Simulation summary

FrCsRb2Pt2H4 (No. 38)
functional: PET-MAD-S 1.6 (machine-learned potential)
Voigt–Reuss–Hill shear modulus: 6.00 GPa
Hill-averaged Young's modulus: 15.98 GPa
Γ-point frequency of the computational cell's topmost phonon branch: 2026 cm^-1
energy of mixing ΔE_mix (reference states: Fr3CsPt2H4 and CsRb3Pt2H4, both in space group Amm2): 6.497 meV atom⁻¹
polycrystalline Poisson's ratio ν (Hill average): 0.331
polycrystalline longitudinal elastic wave velocity vl: 1.985 km/s

Fe2As2O7 (No. 12)
functional: PET-OMat-S (machine-learned potential)
remark: doubtful: it relaxed to a cell whose proportions differ from the given one's by over 8%
Voigt–Reuss–Hill shear modulus: 29.18 GPa
Hill-averaged Young's modulus: 80.14 GPa
polycrystalline Poisson's ratio ν (Hill average): 0.373
polycrystalline longitudinal elastic wave velocity vl: 5.723 km/s
polycrystalline shear wave velocity: 2.575 km/s
ΘD (elastic): 369.5 K

ZrVN (No. 156)
functional: MACE-MPA-0 (machine-learned potential)
Voigt–Reuss–Hill shear modulus: 32.71 GPa
Hill-averaged Young's modulus: 91.03 GPa
single-crystal elastic constant C11: 216.3 GPa
single-crystal elastic constant C12: 92.39 GPa
single-crystal elastic constant C13: 99.94 GPa
single-crystal elastic constant C33: 244.4 GPa

ordered Sr1.5Ca0.5Mg (No. 123)
functional: PET-OMAD-S (machine-learned potential)
Voigt–Reuss–Hill shear modulus: 9.89 GPa
Hill-averaged Young's modulus: 24.82 GPa
single-crystal elastic constant C11: 27.13 GPa
single-crystal elastic constant C12: 10.52 GPa
single-crystal elastic constant C13: 14.31 GPa
single-crystal elastic constant C33: 19.90 GPa

ordered Hg0.8Zn0.2S0.4Se0.6 (No. 44)
functional: PET-OMat-S (machine-learned potential)
Voigt–Reuss–Hill shear modulus: 16.49 GPa
Hill-averaged Young's modulus: 44.17 GPa
polycrystalline Poisson's ratio ν (Hill average): 0.340
polycrystalline longitudinal elastic wave velocity vl: 3.109 km/s
polycrystalline shear wave velocity: 1.532 km/s
ΘD (elastic): 169.4 K

Sr2AlVO6 (No. 225)
functional: PBEsol
Voigt–Reuss–Hill shear modulus: 119.2 GPa
Hill-averaged Young's modulus: 294.4 GPa
polycrystalline Poisson's ratio ν (Hill average): 0.235
polycrystalline longitudinal elastic wave velocity vl: 8.020 km/s
polycrystalline shear wave velocity: 4.720 km/s

Hf2TiRuN4 (No. 10)
functional: MACE-MPA-0 (machine-learned potential)
Voigt–Reuss–Hill shear modulus: 80.93 GPa
Hill-averaged Young's modulus: 213.0 GPa
polycrystalline Poisson's ratio ν (Hill average): 0.316
polycrystalline longitudinal elastic wave velocity vl: 5.258 km/s
polycrystalline shear wave velocity: 2.727 km/s
ΘD (elastic): 412.1 K

YSc3P4 (Pm-3m)
functional: PBEsol
Voigt–Reuss–Hill shear modulus: 64.83 GPa
Hill-averaged Young's modulus: 159.7 GPa
Γ-point frequency of the computational cell's topmost phonon branch: 358.1 cm^-1
energy of mixing ΔE_mix (reference states: ScP and YP, both in space group Fm-3m): 41.52 meV atom⁻¹
polycrystalline Poisson's ratio ν (Hill average): 0.232
polycrystalline longitudinal elastic wave velocity vl: 7.017 km/s

RbErTe2 (R-3m)
functional: MACE-MPA-0 (machine-learned potential)
Voigt–Reuss–Hill shear modulus: 15.71 GPa
Hill-averaged Young's modulus: 39.27 GPa
single-crystal elastic constant C11: 53.56 GPa
single-crystal elastic constant C12: 12.92 GPa
single-crystal elastic constant C13: 15.40 GPa
single-crystal elastic constant C33: 41.75 GPa

ordered Mg0.25Hg0.25Zn0.5Te (No. 160)
functional: PET-OMat-S (machine-learned potential)
Voigt–Reuss–Hill shear modulus: 15.99 GPa
Hill-averaged Young's modulus: 41.92 GPa
single-crystal elastic constant C11: 59.38 GPa
single-crystal elastic constant C12: 27.79 GPa
single-crystal elastic constant C13: 22.21 GPa
single-crystal elastic constant C33: 69.96 GPa

ordered Zn0.5Cd0.25Hg0.25S (No. 111)
functional: Stillinger-Weber (force field)
Voigt–Reuss–Hill shear modulus: 27.61 GPa
Hill-averaged Young's modulus: 73.84 GPa
Γ-point frequency of the computational cell's topmost phonon branch: 445.5 cm^-1
energy of mixing ΔE_mix (reference states: Cd3HgS4 and Zn3HgS4, both in space group P-43m): 11.39 meV atom⁻¹
polycrystalline Poisson's ratio ν (Hill average): 0.337
polycrystalline longitudinal elastic wave velocity vl: 4.590 km/s

SrSi2 (No. 212)
functional: PBEsol
Voigt–Reuss–Hill shear modulus: 32.01 GPa
Hill-averaged Young's modulus: 82.15 GPa
single-crystal elastic constant C11: 86.67 GPa
single-crystal elastic constant C12: 51.42 GPa
single-crystal elastic constant C44: 47.70 GPa
polycrystalline Poisson's ratio ν (Hill average): 0.283

CaAlGaPo4 (No. 23)
functional: PBEsol
Voigt–Reuss–Hill shear modulus: 14.36 GPa
Hill-averaged Young's modulus: 37.03 GPa
polycrystalline Poisson's ratio ν (Hill average): 0.289
polycrystalline longitudinal elastic wave velocity vl: 2.610 km/s
polycrystalline shear wave velocity: 1.422 km/s
ΘD (elastic): 148.0 K

Pt2CuAg5 (No. 139)
functional: EAM (force field)
Voigt–Reuss–Hill shear modulus: 49.25 GPa
Hill-averaged Young's modulus: 133.0 GPa
Γ-point frequency of the computational cell's topmost phonon branch: 218.1 cm^-1
energy of mixing ΔE_mix (reference states: PtCu3 and PtAg3, both in space group Pm-3m): 30.48 meV atom⁻¹
polycrystalline Poisson's ratio ν (Hill average): 0.350
polycrystalline longitudinal elastic wave velocity vl: 4.004 km/s

LiSi2Sb3 (No. 44)
functional: SevenNet-l3i5 (machine-learned potential)
Voigt–Reuss–Hill shear modulus: 10.95 GPa
Hill-averaged Young's modulus: 30.05 GPa
polycrystalline Poisson's ratio ν (Hill average): 0.371
polycrystalline longitudinal elastic wave velocity vl: 3.543 km/s
polycrystalline shear wave velocity: 1.603 km/s
ΘD (elastic): 177.6 K

MoZr2TiN4 (Cmmm)
functional: MACE-MPA-0 (machine-learned potential)
Voigt–Reuss–Hill shear modulus: 114.8 GPa
Hill-averaged Young's modulus: 301.2 GPa
polycrystalline Poisson's ratio ν (Hill average): 0.312
polycrystalline longitudinal elastic wave velocity vl: 7.707 km/s
polycrystalline shear wave velocity: 4.031 km/s
ΘD (elastic): 599.5 K

SbN2F5 (No. 71)
functional: rVV10
Voigt–Reuss–Hill shear modulus: 8.72 GPa
Hill-averaged Young's modulus: 22.07 GPa
polycrystalline Poisson's ratio ν (Hill average): 0.266

ordered Cs0.5Rb0.25K0.25F (No. 10)
functional: PET-MAD-S 1.6+D3(BJ) (machine-learned potential)
Voigt–Reuss–Hill shear modulus: 13.30 GPa
Hill-averaged Young's modulus: 34.81 GPa
polycrystalline Poisson's ratio ν (Hill average): 0.308
polycrystalline longitudinal elastic wave velocity vl: 3.397 km/s
polycrystalline shear wave velocity: 1.789 km/s
ΘD (elastic): 208.5 K

ordered InP0.75Sb0.25 (No. 160)
functional: PET-OMat-S (machine-learned potential)
Voigt–Reuss–Hill shear modulus: 18.94 GPa
Hill-averaged Young's modulus: 50.41 GPa
single-crystal elastic constant C11: 83.91 GPa
single-crystal elastic constant C12: 32.49 GPa
single-crystal elastic constant C13: 29.43 GPa
single-crystal elastic constant C33: 96.19 GPa

W3Fe (Cmmm)
functional: SevenNet-l3i5 (machine-learned potential)
remark: doubtful: it relaxed to a cell whose proportions differ from the given one's by over 8%
Voigt–Reuss–Hill shear modulus: 95.39 GPa
Hill-averaged Young's modulus: 261.2 GPa
polycrystalline Poisson's ratio ν (Hill average): 0.369
polycrystalline longitudinal elastic wave velocity vl: 5.135 km/s
polycrystalline shear wave velocity: 2.338 km/s
ΘD (elastic): 322.2 K

CaAl2Se4 (No. 97)
functional: PET-OMAD-S (machine-learned potential)
Voigt–Reuss–Hill shear modulus: 21.44 GPa
Hill-averaged Young's modulus: 53.77 GPa
single-crystal elastic constant C11: 49.03 GPa
single-crystal elastic constant C12: 27.88 GPa
single-crystal elastic constant C13: 18.64 GPa
single-crystal elastic constant C33: 112.5 GPa

TaV2C (No. 63)
functional: SevenNet-l3i5 (machine-learned potential)
Voigt–Reuss–Hill shear modulus: 67.92 GPa
Hill-averaged Young's modulus: 186.1 GPa
polycrystalline Poisson's ratio ν (Hill average): 0.370
polycrystalline longitudinal elastic wave velocity vl: 5.618 km/s
polycrystalline shear wave velocity: 2.554 km/s
ΘD (elastic): 377.0 K

CaMgS2O8 (P-3m1)
functional: MACE-MPA-0 (machine-learned potential)
Voigt–Reuss–Hill shear modulus: 29.57 GPa
Hill-averaged Young's modulus: 77.61 GPa
single-crystal elastic constant C11: 132.7 GPa
single-crystal elastic constant C12: 72.41 GPa
single-crystal elastic constant C13: 33.38 GPa
single-crystal elastic constant C33: 97.15 GPa

InAlGaP2Sb (No. 8)
functional: PBEsol
Voigt–Reuss–Hill shear modulus: 32.54 GPa
Hill-averaged Young's modulus: 83.30 GPa
Γ-point frequency of the computational cell's topmost phonon branch: 411.8 cm^-1
energy of mixing ΔE_mix (reference states: InGa2P2Sb and InAl2P2Sb, both in space group Cm): 10.80 meV atom⁻¹
polycrystalline Poisson's ratio ν (Hill average): 0.280
Vickers hardness predicted by an empirical model: 4.914 GPa

ordered InTe0.25Se0.5S0.25 (No. 8)
functional: rVV10
Voigt–Reuss–Hill shear modulus: 13.38 GPa
Hill-averaged Young's modulus: 34.35 GPa
polycrystalline Poisson's ratio ν (Hill average): 0.284

ScAgF4 (No. 123)
functional: SevenNet-0 (machine-learned potential)
Voigt–Reuss–Hill shear modulus: 25.23 GPa
Hill-averaged Young's modulus: 69.03 GPa
single-crystal elastic constant C11: 139.9 GPa
single-crystal elastic constant C12: 88.84 GPa
single-crystal elastic constant C13: 48.04 GPa
single-crystal elastic constant C33: 139.6 GPa

Ag2CdZrSe2Te2 (Fmm2)
functional: PET-OMAD-S (machine-learned potential)
Voigt–Reuss–Hill shear modulus: 5.18 GPa
Hill-averaged Young's modulus: 15.00 GPa
polycrystalline Poisson's ratio ν (Hill average): 0.447
polycrystalline longitudinal elastic wave velocity vl: 3.055 km/s
polycrystalline shear wave velocity: 0.944 km/s
ΘD (elastic): 103.4 K

ordered FeAl0.5Ga1.5 (No. 5)
functional: SevenNet-0 (machine-learned potential)
remark: doubtful: it relaxed to a cell whose proportions differ from the given one's by over 8%
Voigt–Reuss–Hill shear modulus: 30.99 GPa
Hill-averaged Young's modulus: 85.61 GPa
Γ-point frequency of the computational cell's topmost phonon branch: 306.5 cm^-1
energy of mixing ΔE_mix (reference states: FeAl2 and FeGa2, both in space group Fddd): -10.51 meV atom⁻¹
polycrystalline Poisson's ratio ν (Hill average): 0.381
polycrystalline longitudinal elastic wave velocity vl: 4.698 km/s

NbFePtPd (No. 119)
functional: PET-OMat-S (machine-learned potential)
Voigt–Reuss–Hill shear modulus: 71.89 GPa
Hill-averaged Young's modulus: 190.9 GPa
single-crystal elastic constant C11: 248.9 GPa
single-crystal elastic constant C12: 176.4 GPa
single-crystal elastic constant C13: 151.0 GPa
single-crystal elastic constant C33: 217.7 GPa

Ba2Mg2P2O (No. 139)
functional: MACE-MPA-0 (machine-learned potential)
Voigt–Reuss–Hill shear modulus: 32.53 GPa
Hill-averaged Young's modulus: 79.69 GPa
single-crystal elastic constant C11: 99.96 GPa
single-crystal elastic constant C12: 46.64 GPa
single-crystal elastic constant C13: 23.39 GPa
single-crystal elastic constant C33: 65.78 GPa

Ba2SrPbTe2S2 (No. 10)
functional: PBEsol
Voigt–Reuss–Hill shear modulus: 22.62 GPa
Hill-averaged Young's modulus: 57.37 GPa
Γ-point frequency of the computational cell's topmost phonon branch: 176.2 cm^-1
polycrystalline Poisson's ratio ν (Hill average): 0.268
polycrystalline longitudinal elastic wave velocity vl: 3.622 km/s
polycrystalline shear wave velocity: 2.038 km/s

InAl2BSb4 (No. 38)
functional: PET-MAD-S 1.6 (machine-learned potential)
Voigt–Reuss–Hill shear modulus: 31.22 GPa
Hill-averaged Young's modulus: 78.55 GPa
polycrystalline Poisson's ratio ν (Hill average): 0.258
Vickers hardness predicted by an empirical model: 4.714 GPa
polycrystalline longitudinal elastic wave velocity vl: 4.374 km/s
polycrystalline shear wave velocity: 2.498 km/s